DFT results

* Ti/β-Si3N4(0001) (single adatom, clean surface), adsorbate–surface reactions permitted: r²SCAN+rVV10 (remark: this method missed its lab check; it reacts with the surface, and a lower structure may well be missing; the surface is metastable, as it has a lower form) binding energy against the free atom (positive if bound) 7.18 eV
* single Fe adatom on α-cristobalite SiO2(101) with 2.4 OSiMe3 and 2.4 OH per nm², before reaction with the surface: r²SCAN+rVV10 (remark: this method missed its lab check; may include a change of the surface itself; an atom lies within the surface) binding energy against the free atom (positive if bound) 0.74 eV
* single magnesium atom on the (111) face of rhodium, before reaction with the surface: RPBE (remark: the same calculation in r2SCAN+rVV10 missed its lab check) binding energy against the free atom (positive if bound) 2.08 eV
* single Re atom adsorbed on the bare Ta-terminated θ-TaN(0001) surface, before reaction with the surface: PBEsol (remark: the same calculation in r2SCAN+rVV10 missed its lab check) binding energy against the free atom (positive if bound) 7.62 eV